Task: estimate the r2SCAN meta-GGA result for Pb3ZrTi2O9 (space group Pmm2) (biaxially strained by +2% in the (001) plane, cell otherwise fixed).
Answer: avg. NN distance rNN 2.034 Å, shortest bond length from Ti to its first coordination sphere 1.749 Å and largest Ti–ligand distance in the first coordination shell 2.065 Å

Q: What does DFT (PBE) give for barium yttrium niobate (Ba2YNbO6) (space group Fm-3m) (lattice fixed to that of Ba2ScNbO6)?
A: The avg. NN distance rNN is 2.182 Å and the Y-site bond length averaged over the 6 nearest neighbours is 2.176 Å.

Q: What does DFT (PBEsol) give for Hf3Sn3N8 (space group R-3m) (lattice fixed to that of Hf3Ge3N8)?
A: The avg. NN distance rNN is 2.017 Å and the mean distance between the Sn site and its first-shell neighbors is 2.042 Å.

Q: What does DFT (PBEsol) give for a 2D slab of indium(II) telluride (InTe)?
A: The avg. NN distance rNN is 2.804 Å, the thickness between the outermost atoms is 5.551 Å, the a is 4.286 Å and the Te-site bond length averaged over the 3 nearest neighbours is 2.839 Å.

Q: What does DFT (PBEsol) give for TiSi3C4 (space group P-4m2) (+2.4% uniaxial strain along [001], other dimensions held)?
A: The avg. NN distance rNN is 1.922 Å, the shortest bond length from Ti to its first coordination sphere is 2.029 Å and the largest Ti–ligand distance in the first coordination shell is 2.029 Å.

Task: estimate the DFT (PBE) result for hcp Re (space group P63/mmc) (+1.6% uniaxial strain along [1-100], other dimensions held).
Answer: avg. NN distance rNN 2.760 Å, shortest bond length from Re to its first coordination sphere 2.760 Å and largest Re–ligand distance in the first coordination shell 2.806 Å

Task: estimate the DFT (PBE) result for hexagonal WO3 (space group P6/mmm) (+4.5% shear strain between [11-20] and [1-100]).
Answer: avg. NN distance rNN 1.914 Å, shortest bond length from O to its first coordination sphere 1.892 Å and largest O–ligand distance in the first coordination shell 1.952 Å

Q: What does DFT (PBE) give for NbMoN2 (space group P-3m1) (-3% uniaxial strain along [0001], other dimensions held)?
A: The avg. NN distance rNN is 2.169 Å, the shortest bond length from Nb to its first coordination sphere is 2.190 Å and the largest Nb–ligand distance in the first coordination shell is 2.190 Å.

Q: What does DFT (PBEsol) give for a 2D slab of titanium disulphide (TiS2)?
A: The avg. NN distance rNN is 2.402 Å, the thickness between the outermost atoms is 2.847 Å, the a is 3.351 Å and the Ti-site bond length averaged over the 6 nearest neighbours is 2.402 Å.

Task: estimate the DFT (PBEsol) result for a 2D slab of plumbous chloride (PbCl2).
Answer: avg. NN distance rNN 2.893 Å, thickness between the outermost atoms 2.988 Å, a 4.290 Å and Cl-site bond length averaged over the 3 nearest neighbours 2.893 Å

Task: estimate the PBE+D3(BJ) result for HfZr3S2Se6 (space group Pm) (+3% uniaxial strain along [010], other dimensions held).
Answer: avg. NN distance rNN 2.617 Å, shortest bond length from Hf to its first coordination sphere 2.554 Å and largest Hf–ligand distance in the first coordination shell 2.706 Å

Task: estimate the DFT (PBE) result for a sheet of Ga6Te3SeS2.
Answer: avg. NN distance rNN 2.488 Å, thickness between the outermost atoms 5.292 Å, a 3.926 Å, lattice constant b 20.24 Å and Ga-site bond length averaged over the 4 nearest neighbours 2.537 Å